Simulation summary

Th2Zn17-type Gd2Co17
functional: r2SCAN
reflectance trough wavelength: 560 nm
dip reflectivity R_dip: 56 %

trigonal Cs2PtHg in P-3m1
functional: r2SCAN
reflectance trough wavelength: 500 nm
dip reflectivity R_dip: 24 %

CaPdAuBi in F-43m
functional: r2SCAN
reflectance trough wavelength: 450 nm
dip reflectivity R_dip: 41 %

tetragonal V2RuB2 in P4/mbm
functional: r2SCAN
reflectance trough wavelength: 600 nm
dip reflectivity R_dip: 53 %

monoclinic TaWTe4 in Cm
functional: r²SCAN+rVV10
reflectance trough wavelength: 690 nm
dip reflectivity R_dip: 35 %

hexagonal Lu5Pt3 in P63/mcm
functional: r2SCAN
reflectance trough wavelength: 480 nm
dip reflectivity R_dip: 48 %

monoclinic La6GeAs3P2 in C2/m
functional: r²SCAN+rVV10
reflectance trough wavelength: 470 nm
dip reflectivity R_dip: 28 %

tetragonal Zr2NiRhCu2In2 in P-4m2
functional: r2SCAN
reflectance trough wavelength: 540 nm
dip reflectivity R_dip: 43 %